DFT results

crystal	symmetry	case	theory	result
CeZnSn	P63/mmc	119Sn Mössbauer effect	r2SCAN	Sn Mössbauer shift δ (w.r.t. CaSnO3 or SnO2) 1.76 mm/s; Sn quadrupolar asymmetry parameter ηQ 0.00
CsBiSnBr6	P312	119Sn Mössbauer spectrum	r2SCAN+rVV10	Sn Mössbauer shift δ (w.r.t. CaSnO3 or SnO2) 4.28 mm/s; Sn quadrupole splitting 0.01 mm/s; electric field gradient Vzz at Sn -0.111 ×10²¹ V/m²; Sn quadrupolar asymmetry parameter ηQ 0.00
Ag4In3Sn2	C2/m	119Sn Mössbauer spectrum	r2SCAN	Sn Mössbauer shift δ (w.r.t. CaSnO3 or SnO2) 2.48 mm/s; Sn quadrupole splitting 0.59 mm/s; electric field gradient Vzz at Sn -7.01 ×10²¹ V/m²; Sn quadrupolar asymmetry parameter ηQ 0.33
Y3Zn9Sn2	Immm	119Sn Mössbauer effect	r2SCAN	Sn Mössbauer shift δ (w.r.t. CaSnO3 or SnO2) 1.81 mm/s; Sn quadrupole splitting -0.91 mm/s; electric field gradient Vzz at Sn 10.9 ×10²¹ V/m²; Sn quadrupolar asymmetry parameter ηQ 0.23
Rh4Ga3Sn	I4/mmm	119Sn Mössbauer spectrum	r2SCAN	Sn Mössbauer shift δ (w.r.t. CaSnO3 or SnO2) 1.34 mm/s; Sn quadrupole splitting 0.75 mm/s; electric field gradient Vzz at Sn -9.00 ×10²¹ V/m²; Sn quadrupolar asymmetry parameter ηQ 0.00
Sn2AsSe	I41/amd	119Sn Mössbauer effect	r2SCAN+rVV10	Sn Mössbauer shift δ (w.r.t. CaSnO3 or SnO2) 3.04 mm/s; Sn quadrupole splitting 0.81 mm/s; electric field gradient Vzz at Sn -9.34 ×10²¹ V/m²; Sn quadrupolar asymmetry parameter ηQ 0.53
AlSnAsO6	P-31c	119Sn Mössbauer effect	r2SCAN	Sn Mössbauer shift δ (w.r.t. CaSnO3 or SnO2) -0.01 mm/s; Sn quadrupole splitting 0.21 mm/s; electric field gradient Vzz at Sn -2.59 ×10²¹ V/m²; Sn quadrupolar asymmetry parameter ηQ 0.00
Ba2In2Sn2As	C2/m	119Sn Mössbauer effect	r2SCAN	Sn Mössbauer shift δ (w.r.t. CaSnO3 or SnO2) 2.23 mm/s; Sn quadrupole splitting 1.56 mm/s; electric field gradient Vzz at Sn -18.4 ×10²¹ V/m²; Sn quadrupolar asymmetry parameter ηQ 0.38